DFT results

Crystal, System, Method, Remark, Result
GeMe4 adsorbed on bare Cu(111), "coverage 1.14 per nm², intact", r²SCAN+rVV10, this method missed its lab check, "adsorption energy, defined as E(adsorbate/surface) − E(surface) − E(free adsorbate) -0.47 eV"
ZrCl4 adsorbed on bare α-Al2O3(0001), "coverage 0.73 per nm², intact", RPA@PBEsol//r²SCAN+rVV10, not checked against measurements, "adsorption energy, defined as E(adsorbate/surface) − E(surface) − E(free adsorbate) -4.04 eV"
AlF adsorbed on Rh(211), -, optB88-vdW//rev-vdW-DF2, the same calculation in rev-vdW-DF2 missed its lab check, "energy of adsorption (negative = exothermic) -3.74 eV; formation energy, ΔE_form, using solid Al, HF gas and H2 gas as references -3.90 eV"
surface-bound TaI4 on silicon-terminated TaSi2(10-12), -, rev-vdW-DF2, this method missed its lab check, "energy of adsorption (negative = exothermic) -3.82 eV; formation energy, ΔE_form, using solid Ta, HI gas and H2 gas as references -5.87 eV"